DFT results

With r2SCAN+rVV10, we obtain for a (103)-oriented monoclinic ordered GeSe0.25S0.75 surface (Pm) (top layer Ge, then 2 S, from the bulk band edges) an electron affinity of 4.00 eV.

With r²SCAN, we obtain for a (10-10)-oriented hexagonal Pb5(PO4)3Cl surface (P63/m) (top layer Pb, then 2 O, from the bulk band edges) an electron affinity of 2.22 eV.

With HSE06, we obtain for a (001)-oriented monoclinic Ag3MgF6 surface (P21/c) (top layer 2 F, then AgMg, from the bulk band edges) an electron affinity of 5.65 eV.

Calculations on the (101) surface of CuSnIrS4 (Imma) (ending in Sn over Cu, from the bulk band edges) with HSE06 yield an electron affinity of 3.23 eV.

With r²SCAN, we obtain for the (21-34) surface of In3AlO6 (R-3) (ending in In2O3 over In2Al2O6, from the bulk band edges) an electron affinity of 4.01 eV.

Calculations on a (100)-oriented tetragonal AgHg2AlS4 surface (I-42m) (top layer 2 S, then AgHg2Al, from the bulk band edges) with HSE06 yield an electron affinity of 5.54 eV.

With r²SCAN, we obtain for a (001)-oriented tetragonal YAgSe2 surface (P-421m) (top layer 2 Se, then Y, from the bulk band edges) an electron affinity of 3.77 eV.

Calculations on a (010)-oriented monoclinic ordered PbZr0.5Ti0.5O3 surface (Cm) (top layer a half layer of O, then Pb2ZrTiO2, from the bulk band edges) with r²SCAN yield an electron affinity of 3.14 eV.

With r²SCAN, we obtain for a (001)-oriented monoclinic Cs2PaF7 surface (C2/c) (top layer F, then F and Cs, from the bulk band edges) an electron affinity of 3.62 eV.

With r2SCAN+rVV10, we obtain for a (102)-oriented tetragonal ordered CdTe0.5S0.5 surface (I-42d) (top layer Cd, then Cd2Te2S2, from the bulk band edges) an electron affinity of 4.60 eV.

With r²SCAN, we obtain for a (110)-oriented pyrochlore Gd2Ru2O7 surface (top layer a half layer of O, then a half layer of GdRu, a half layer of O and GdRuO3, from the bulk band edges) an electron affinity of 4.14 eV.

With r2SCAN+rVV10, we obtain for a (130)-oriented orthorhombic RbAuUSe3 surface (Cmcm) (top layer Au, then Rb, from the bulk band edges) an electron affinity of 3.79 eV.

With HSE06, we obtain for a (10-10)-oriented trigonal CaAlSiH surface (P3m1) (top layer Ca, then Si, from the bulk band edges) an electron affinity of 1.81 eV.

Calculations on a (0001)-oriented rhombohedral Y2(SO4)3 surface (R-3c) (top layer Y, then 3 O, from the bulk band edges) with r²SCAN yield an electron affinity of 0.92 eV.

Calculations on a (101)-oriented monoclinic RbMnF4·H2O surface (C2/c) (top layer H (out of FH), then Rb, F (out of FH) and O, from the bulk band edges) with HSE06 yield an electron affinity of 2.65 eV.

Calculations on a (0001)-oriented hexagonal LiSrP surface (P63/mmc) (top layer a half layer of Sr, then LiP, from the bulk band edges) with r²SCAN (remark: The ionisation energy lies outside the usual range, so it may be wrong) yield an electron affinity of -0.16 eV.

Calculations on the (10-11) surface of Sr3ZnPtO6 (R-3c) (ending in Sr over O, from the bulk band edges) with r²SCAN yield an electron affinity of 0.79 eV.

Calculations on a (001) slab of orthorhombic SbO(AsO4) (P212121) (top layer 2 O, then Sb, from the bulk band edges) with r²SCAN yield an electron affinity of 6.97 eV.

With r2SCAN+U+rVV10, we obtain for the (10-10) surface of RbVBr3 (P63cm) (ending in half a plane of Br over RbVBr, from the bulk band edges) an electron affinity of 2.59 eV.

Calculations on the (010) surface of Sr5Al2As6 (Pbam) (ending in Sr over As, from the bulk band edges) with HSE06 yield an electron affinity of 1.16 eV.

With HSE06, we obtain for the (010) surface of Y2V2O7 (P-1) (ending in O over O and YV, from the bulk band edges) an electron affinity of 2.77 eV.

Calculations on the (100) surface of half-Heusler ScNiBi (F-43m) (ending in Ni over ScBi, from the bulk band edges) with HSE06 yield an electron affinity of 3.30 eV.

Calculations on the (110) surface of GaTi2V2Se8 (Imm2) (ending in 4 Se over TiV, from the bulk band edges) with HSE06 yield an electron affinity of 5.09 eV.

With r²SCAN, we obtain for a (105)-oriented tetragonal Ag3Ga2AlSe6 surface (I-4) (top layer GaSe, then Se, AlSe, Ag, Se, Ag, GaSe, Se and AlSe, from the bulk band edges) an electron affinity of 4.65 eV.